DFT results

ordered Hf0.25Zr0.25Ti0.5Ge (Pmm2) (superlattice period 1 + 1) was studied in PET-MAD-S 1.6 (machine-learned potential), where its formation enthalpy equals -0.48 eV/atom.
NiPdGeSi (Pm) (superlattice period 1 + 1) was studied in WC, where its formation enthalpy equals -0.44 eV/atom.
Within GGA-PBEsol, ordered NiPtGe0.5Si1.5 (Pm) (superlattice period 2 + 2) is found to have a formation enthalpy of -0.59 eV/atom.
LiScSe2 (P-6m2) was studied in GGA-PBEsol, where its formation enthalpy equals -1.41 eV/atom.
Al2SbAs (P-4m2) (3 + 3 superlattice) was studied in DFT-LDA, where its formation enthalpy equals -0.32 eV/atom.
Within GGA-PBE, Pt2NiPdSi4 (Pm) (2 + 2 superlattice) is found to have a formation enthalpy of -0.58 eV/atom.
A two-dimensional crystal of molybdenum disulphide was studied in r²SCAN (remark: doubtful: it includes the strain energy of another functional's geometry), where its formation enthalpy equals -0.97 eV/atom.
InGaNAs (Pmm2) was studied in GGA-PBE, where its formation enthalpy equals 0.01 eV/atom.
Within GGA-PBEsol, In2GaAlSb4 (P-4m2) is found to have a formation enthalpy of -0.09 eV/atom.
ordered GeS0.25Se0.25Te0.5 (Pm) was studied in rev-vdW-DF2, where its formation enthalpy equals -0.17 eV/atom.
Within PW91, ordered Cd0.5Zn0.5O (P4/mmm) is found to have a formation enthalpy of -1.16 eV/atom.
Within MACE-MPA-0 (machine-learned potential), CoCuAs2P2 (P-1) (superlattice period 2 + 2) is found to have a formation enthalpy of -0.12 eV/atom.
Within MACE-MPA-0 (machine-learned potential), YTaSiGe (Pmc2_1) (superlattice period 1 + 1) is found to have a formation enthalpy of -0.48 eV/atom.
In2GaSb3 (I-4m2) was studied in DFT-LDA, where its formation enthalpy equals -0.09 eV/atom.
Within DFT-LDA, a sheet of WS2 (remark: doubtful: it includes the strain energy of another functional's geometry) is found to have a formation enthalpy of -0.98 eV/atom.
ordered Ta0.5Nb0.5MoS4 (Pm) (superlattice period 2 + 2) was studied in r2SCAN+D3(BJ), where its formation enthalpy equals -1.16 eV/atom.
Within PET-MAD-S 1.6 (machine-learned potential), ordered Hf0.5Zr0.5TiN (Pm) (superlattice period 1 + 1) is found to have a formation enthalpy of -1.40 eV/atom.
GeSiO4 (I41md) was studied in MACE-MPA-0 (machine-learned potential), where its formation enthalpy equals -2.27 eV/atom.
Within PET-OMat-S (machine-learned potential), InBNAs (R3m) is found to have a formation enthalpy of -0.10 eV/atom.
SnPbSeS (P4/mmm) was studied in GGA-PBE, where its formation enthalpy equals -0.48 eV/atom.
Within GGA-PBEsol, Pt2NiPdSi2 (P-4m2) (superlattice period 1 + 1) is found to have a formation enthalpy of -0.64 eV/atom.
FeRuSiP (Pm) (superlattice period 1 + 1) was studied in GGA-PBE (remark: doubtful: it includes the strain energy of another functional's geometry), where its formation enthalpy equals -0.50 eV/atom.
Within GGA-PBE, NaAgCl2 (P4/mmm) (superlattice period 3 + 3) (remark: doubtful: it includes the strain energy of another functional's geometry) is found to have a formation enthalpy of -1.32 eV/atom.
Within PET-MAD-S 1.6 (machine-learned potential), Mg2Zn2S2SeTe (P1) (2 + 2 superlattice) is found to have a formation enthalpy of -1.14 eV/atom.
Within GGA-PBE, HfZrTi2Si2Ge2 (Pm) (1 + 1 superlattice) is found to have a formation enthalpy of -0.74 eV/atom.
Al3PAs2 (Imm2) was studied in GGA-PBEsol, where its formation enthalpy equals -0.48 eV/atom.
chromium mononitride (P6_3/mmc) was studied in SevenNet-0 (machine-learned potential), where its formation enthalpy equals -0.56 eV/atom. In the lab, CrN (Fm-3m) shows a formation enthalpy of -121 kJ/mol (298 K).
lithium tetraselenophosphate (I-42m) was studied in PET-OMAD-S (machine-learned potential), where its formation enthalpy equals -0.75 eV/atom.
Within WC, In3AsSb2 (P3m1) is found to have a formation enthalpy of -0.11 eV/atom.
CuInO2 (P3m1) was studied in GGA-PBE, where its formation enthalpy equals -0.83 eV/atom.
Within GGA-PBEsol, ordered TiMo0.5W0.5C (P3m1) (superlattice period 2 + 2) is found to have a formation enthalpy of -0.51 eV/atom.
A two-dimensional crystal of gallium(II) selenide was studied in revPBE+D3(BJ) (remark: doubtful: it includes the strain energy of another functional's geometry), where its formation enthalpy equals -0.46 eV/atom.